Task: estimate the PBEsol result for the (012) surface of orthorhombic AcLa2S4 (space group Cmcm).
Answer: surface energy γ 0.65 J m⁻²

Task: estimate the r2SCAN result for tetragonal dizinc titanate (Zn2TiO4) (space group I-42d).
Answer: depth of the hole polaron level 1.09 eV and STH binding energy 0.31 eV

Q: What does r²SCAN+rVV10 give for the (001) surface of tetragonal Sc15N17 (space group P4/mmm)?
A: The surface energy γ is 0.32 J m⁻².

Task: estimate the r2SCAN result for the (131) surface of BaLaAu3 (space group Cmcm).
Answer: surface energy γ 0.63 J m⁻²

Q: What does the study of a defect in HSE06 (with r²SCAN's lattice and size correction) give for interstitial H in Ba3V2O8 (space group R-3m)?
A: The donor ionisation energy E_C − E_D calculated with HSE06 is 1.81 eV, the defect acceptor charge transition level (CTL) relative to E_V from the HSE06 hybrid functional is 4.88 eV, the HSE06 depth of the defect's deepest level from the nearer band edge is 1.81 eV and the HSE06 defect formation energy of interstitial hydrogen in the +1 charge state (Fermi level at the VBM, H2 gas reservoir) is -2.41 eV.

Task: estimate the r²SCAN+rVV10 result for orthorhombic AlZn3NaS5 (space group P2_12_12_1).
Answer: V/N 19.6 A^3/atom

Task: estimate the r²SCAN+rVV10 result for GaTi4VO12 (space group Pmma).
Answer: ρ 4.58 g cm⁻³ and E_coh 6.44 eV per atom

Q: What does r2SCAN give for MnAl2O5 (space group Cc)?
A: The ΔH_f is -2.79 eV per atom.

Q: What does HSE06 give for PaF5 (space group Cmcm)?
A: The calculated min. direct gap is 5.87 eV and the calculated E_gap with SO coupling is 5.64 eV.

Task: estimate the r²SCAN+rVV10 result for the (111) surface of orthorhombic VRb2Se3 (space group Cmcm).
Answer: valence band maximum below the vacuum level 3.68 eV

Task: estimate the r2SCAN result for the (113) surface of tetragonal Al3CoTi2 (space group P-4m2).
Answer: work function Φ 4.38 eV

Q: What does r2SCAN give for the (132) surface of orthorhombic Sc3LaO5 (space group Cmcm)?
A: The surface energy γ is 0.99 J m⁻².

Task: estimate the r²SCAN+rVV10 result for Na2SrTh2N4 (space group R-3m).
Answer: ρ 7.19 g cm⁻³, formation energy ΔE_cp relative to the most competing phases 31 meV/atom and E_coh 5.20 eV per atom

Task: estimate the r2SCAN result for SnTaO4 (space group C2/c).
Answer: calculated band gap E_g 2.60 eV

Task: estimate the r2SCAN result for tetragonal Ag4TeS5 (space group I4/m).
Answer: net spin moment 0.00 μ_B/atom

Q: What does HSE06 give for rhombohedral Tl8Ge5O14 (space group R-3c) (carriers: electrons)?
A: The HSE06 conduction-band effective mass in the light-mass direction is 0.80 m_0, the m_e* (HSE06, heaviest direction) is 0.87 m_0, the assured electron density-of-states effective mass (HSE06) is 1.96 m_0, the electron complexity factor (HSE06) is 3.5, the assured Fermi surface complexity factor for electrons from HSE06 is 3.5 and the HSE06 minimum direct CB1–CB2 splitting near the CBM is 0.38 eV.

Task: estimate the r²SCAN+rVV10, against HSE06's band edges result for P on S's site in AgCuInGaS4 (space group I-4).
Answer: acceptor charge transition level referenced to the VBM 0.88 eV and deepest defect level measured from the nearest band edge 0.74 eV

Task: estimate the r2SCAN result for tetragonal BiNi4Ta (space group P4/nmm).
Answer: ρ 11.21 g cm⁻³, formation energy ΔE_cp relative to the most competing phases 5 meV/atom, E_coh 5.03 eV per atom and N(E_F) 0.29 per eV per atom

Task: estimate the HSE06 result for monoclinic ReVCr22O72 (space group Pm).
Answer: calculated E_gap with SO coupling 1.36 eV

Q: What does r²SCAN+D4 give for hexagonal aluminium monosulfide (AlS) (space group P6_3/mmc)?
A: The ΔH_f is -1.01 eV per atom.

Q: What does r2SCAN give for the (010) surface of orthorhombic BiAuNb4Ta2 (space group Cmcm) (remark: on (010), next to Au)?
A: The dissociative adsorption barrier of gas-phase H2O (r2SCAN) is 1.70 eV, the r2SCAN H2O* dissociation barrier is 1.90 eV and the transition-state energy E_TS for dissociative adsorption of H2O (r²SCAN) is 1.70 eV.

Task: estimate the r2SCAN result for rhombohedral Al4HfC4 (space group R-3m).
Answer: net spin moment 0.00 μ_B/atom

Task: estimate the r²SCAN+rVV10 result for monoclinic MgCsSiTe3 (space group P2_1/c).
Answer: V/N 37.0 A^3/atom

Task: estimate the a search for hops corrected in HSE06 (with a learned potential, which alone relaxed some or all structures) result for orthorhombic lanthanum(III) fluoride (LaF3) (space group Pnma) (ion: F, by: vacancy, directions: 3) (remark: here with no correction for the supercell's size).
Answer: F vacancy migration barrier for 3D diffusion (HSE06) 0.18 eV